First-principles data

Crystal, Space group, System, Functional, Remark, Result
yttrium rhodium nickel silicide (YRh₂NiSi₂), Imma, "neutral rhodium-on-silicon antisite defect, periodic cell with 36 atoms", r²SCAN, -, average outward breathing displacement of the defect's nearest neighbours 0.153 Å; maximum host-atom displacement 0.396 Å
V3Pd6Cu2Ag, Cmmm, -, r²SCAN, -, average volume per atom 14.1 Å^3/atom
Al4PSb3, Cm, -, PET-OMat-S (machine-learned potential), -, average volume per atom 27.7 Å^3/atom
Cu₅Al intermetallic, -, "(10-10) film, ~8 Å slab cut parallel to {11-20} of the hexagonal parent structure, with Co occupying the outermost Cu sites", SOGGA, -, workfunction 4.57 eV
calcium ruthenium silver oxide (Ca₂RuAg₃O₆), C2/m, "substitutional zinc on the silver site (3-fold site), sublattice concentration 1/9", r2SCAN+D3(BJ), not the ground state, calculated widest band gap in the vicinity of the Fermi level 0.376 eV; calculated electronic gap between occupied and empty levels 0.000 eV
KIrS2, R-3m, "(11-20) surface, 9.3 Å film", HSE, -, ionization potential (IP) 3.98 eV
ZrAuAl, F-43m, -, GGA-PBEsol, -, compression modulus 128 GPa
Ba₂NiCu intermetallic, R3m, "(112̄0) surface, 8.6 Å thick layer", GGA-PBEsol, -, surface energy per unit area 0.59 J m⁻²